Computed values

diffusion of the pair of substitutional Cl and a vacancy on Al sites along the (112)[1-10] symmetric tilt grain boundary in θ-CuAl2
functional: RPBE
remark: not checked against measurements
E_segr vs the same defect in bulk CuAl₂ (<0 = bound): -0.96 eV